Within optB88-vdW on rev-vdW-DF2 geometries, an ordered monolayer of the phosphonic acid C8H19O3P (R-PO(OH)2 → RPO3H* + H*, R = octyl, H* on a surface anion) on clean α-Al₂O₃(11̄02) surface (1-molecule cell, 4.11 molecules/nm²) (remark: this kind of calculation missed its lab check; such changes were mostly too negative) is found to have a change in work function on coating (the step in the vacuum level, with no band bending) of -1.17 eV. Within r2SCAN+rVV10 on rev-vdW-DF2 geometries, an ordered monolayer of the carboxylic acid C3H6O2 (R-COOH → RCOO* + ½ H2, R = ethyl) on clean Ir(111) (2-molecule cell, 4.49 molecules/nm²) (remark: this kind of calculation missed its lab check; such changes were mostly too negative) is found to have a change in work function on coating of -2.14 eV. An ordered monolayer of the carboxylic acid C5H10O2 (R-COOH → RCOO* + ½ H2, R = butyl) on bare Cu(110) (3.72 molecules per nm², 1 per cell) was studied in r2SCAN+rVV10 on rev-vdW-DF2 geometries (remark: this kind of calculation missed its lab check; such changes were mostly too negative; a thicker slab binds a little more weakly), where its change in work function on coating equals -0.28 eV. Within r2SCAN+rVV10 on rev-vdW-DF2 geometries, an ordered monolayer of the phosphonic acid C8H19O3P (R-PO(OH)2 → RPO3H* + ½ H2, R = octyl) on clean Pt(111) (2-molecule cell, 4.28 molecules/nm²) (remark: this kind of calculation missed its lab check; such changes were mostly too negative; includes a rearrangement of the surface) is found to have a change in work function on coating of -2.18 eV. Within optB88-vdW on rev-vdW-DF2 geometries, an ordered monolayer of the phosphonic acid C4H11O3P (R-PO(OH)2 → RPO3H* + ½ H2, R = butyl) on clean Nb(110) (2-molecule cell, 3.72 molecules/nm²) (remark: this kind of calculation missed its lab check; such changes were mostly too negative; noisy by about 0.05 eV) is found to have a change in work function on coating of -2.04 eV. Within optB88-vdW on rev-vdW-DF2 geometries, an ordered monolayer of the alcohol C8H18O (R-OH → RO* + H*, R = octyl, H* on a surface anion) on bare (101̄0) surface of GaN (2-molecule cell, 2.43 molecules/nm²) (remark: this kind of calculation missed its lab check; such changes were mostly too negative) is found to have a change in work function on coating (the step in the vacuum level, with no band bending) of -0.28 eV. Within rev-vdW-DF2, an ordered monolayer of the carboxylic acid C12H22O2 (R-COOH → RCOO* + ½ H2, R = undec-10-enyl) on clean Co(0001) (2-molecule cell, 5.44 molecules/nm²) (remark: this kind of calculation missed its lab check; such changes were mostly too negative) is found to have a change in work function on coating of -1.24 eV. An ordered monolayer of the sulfonic acid C8H18O3S (R-SO3H → RSO3* + H*, R = octyl, H* on a surface anion) on bare tetragonal SrTiO3(001), TiO2-ended (2-molecule cell, 2.2 molecules/nm²) was studied in optB88-vdW on rev-vdW-DF2 geometries (remark: this kind of calculation missed its lab check; such changes were mostly too negative), where its change in work function on coating (the step in the vacuum level, with no band bending) equals -0.07 eV.